{"formula": "Sn2Se3", "sg": "P-3m1", "xc": "the bands' velocities (r2SCAN, with PBEsol's spin-orbit correction)", "bare plasma frequency from the r2SCAN functional, after any correction for spin-orbit effects [eV]": 2.54}
{"formula": "CaCd3O4", "sg": "Imm2", "xc": "DD-r2SCANH with spin-orbit coupling", "lowest direct band-to-band transition energy minus band gap in DD-r2SCANH [eV]": 0.32}
{"formula": "Ag2ZnSiO4", "sg": "Pc", "xc": "hybrid DFT (HSE06)", "static dielectric constant ε0": 9.3}
{"formula": "CsTe4", "sg": "P21/c", "xc": "Boltzmann equation in r2SCAN", "fractional contribution of intermode tunnelling to κph at T = 300 K from the phonon Boltzmann equation in r2SCAN [%]": 29.29, "κL anisotropy (max/min) at 300 K from the r²SCAN phonon BTE": 1.65, "lowest principal lattice thermal conductivity at 300 K from the phonon Boltzmann equation with r2SCAN force constants [W/(m·K)]": 0.23, "average phonon broadening relative to mode frequency at 300 K from the BTE with the r2SCAN functional [%]": 4.79, "BTE-calculated mean phonon thermal conductivity κph at 300 K using the r²SCAN functional [W/(m·K)]": 0.32, "isotropically averaged lattice contribution to the thermal conductivity for a crystallite size of 20 nm at 300 K (DFT, r2SCAN) [W/(m·K)]": 0.232}
{"formula": "TaO(AsO4)", "sg": "Pnma", "xc": "r2SCAN+rVV10", "calculated smallest direct band-gap energy Eg,dir [eV]": 3.70}
{"formula": "LiP5", "sg": "Pna21", "xc": "BSE on r2SCAN", "phosphorus K-edge XANES linear dichroic signal [Mb]": 0.37, "BSE core-exciton binding energy of the first P K-edge peak [eV]": 0.1}
{"formula": "chalcopyrite CuBSe2", "sg": "I-42d", "xc": "DFT (r2SCAN)", "calculated Kane energy at the minimum direct band gap [eV]": 0.00}
{"formula": "NbGeSb", "sg": "P4/nmm", "case": "(001) slab", "xc": "DFT (r2SCAN)", "surface formation energy [J/m^2]": 0.94}
{"formula": "Cu2Ga2TeSe3", "sg": "C2", "xc": "DFT (r2SCAN)", "highest principal lattice thermal conductivity (LTC) at 300 K from an r2SCAN phonon BTE calculation [W/(m·K)]": 7.66}
{"formula": "LiCaP", "sg": "Pnma", "case": "(210) slab", "xc": "r2SCAN+U", "IP [eV]": 4.26}
{"formula": "La4Ti3O12", "sg": "R-3", "xc": "DFT (PBEsol)", "modulus of rigidity (G) [GPa]": 77, "Young modulus [GPa]": 201}
{"formula": "Pd3Bi2S2", "sg": "I213", "xc": "r2SCAN+rVV10", "current spin polarisation (positive for majority spin) [%]": 0.00, "square root of the Fermi-surface average of v_F² [10⁵ m/s]": 6.71, "smallest principal plasma frequency [eV]": 3.44, "resistivity–MFP product [10⁻¹⁶ Ω m²]": 29.0, "product of bulk resistivity and mean free path along the most favourable axis [10⁻¹⁶ Ω m²]": 29.0, "ρλ figure of merit along the least favorable axis [10⁻¹⁶ Ω m²]": 29.0}
{"formula": "FeSe", "sg": "P4/nmm", "case": "treated as non-magnetic", "expt.": "FeSe (P4/nmm): formation enthalpy -75.3 kJ/mol, or -0.39 eV/atom (298 K)", "xc": "r2SCAN+rVV10", "E_form [eV atom⁻¹]": -0.02}
{"formula": "Ca3Al2Sb4", "sg": "Pnnm", "case": "(010) surface", "xc": "DFT (r2SCAN)", "surface formation energy [J/m^2]": 0.64}
{"formula": "Hg7Sn", "sg": "P-6m2", "xc": "r2SCAN+rVV10", "calculated VBM–CBM gap [eV]": 0.00}
{"formula": "Ge", "sg": "P43212", "xc": "G0W0@r2SCAN (with r2SCAN's spin-orbit coupling added)", "calculated spin-orbit-corrected G0W0 minimum direct gap [eV]": 0.91, "calculated energy of the minimum direct gap above Eg in G₀W₀ with SO coupling [eV]": 0.00}
{"formula": "Cd2MnS3", "sg": "Cm", "xc": "DFT (r2SCAN)", "largest atom-resolved magnetic moment [μ_B]": 4.22, "μ0M [T]": 0.00, "energy by which FM order is favored over the best competing order [meV per magnetic atom]": -63}
{"formula": "Sc4ZnS2", "sg": "I4/mmm", "xc": "DFT (r2SCAN)", "crystallographic density Dx [g/cm3]": 3.75, "ΔE vs. competing phases [meV/atom]": 56, "crystal binding energy relative to isolated atoms [eV atom⁻¹]": 4.65, "total DOS at the Fermi energy [per eV per atom]": 0.47}
{"formula": "K5Te3", "sg": "I4/m", "xc": "AMSET (on HSE06's bands)", "electron mobility (μe) in the PD [cm² V⁻¹ s⁻¹]": 17.6, "μh (photodiode) [cm² V⁻¹ s⁻¹]": 0.4}
{"formula": "ZrSn2Se4", "sg": "Pbam", "case": "(120) slab", "xc": "r2SCAN+rVV10", "surface formation energy [J/m^2]": 0.23}
{"formula": "Pd5TlP", "sg": "P4/mmm", "xc": "DFT (r2SCAN)", "electron-phonon resistivity at 300 K [uOhm cm]": 13.9}
{"formula": "CdIn2Pb3", "sg": "Cmmm", "case": "(110) slab", "xc": "DFT (r2SCAN)", "surface formation energy [J/m^2]": 0.33}
{"formula": "Zn2GeSiN4", "sg": "P21", "xc": "DD-r2SCANH with spin-orbit coupling", "calculated VBM–CBM gap [eV]": 4.74}
{"formula": "Mn3As", "sg": "Cmcm", "xc": "r2SCAN+DMFT at 600 K with no U on the anions and a fixed double counting, paramagnetic, from the conductivity under 0.5 eV", "plasma energy from the DMFT conductivity integrated up to 0.5 eV [eV]": 3.23}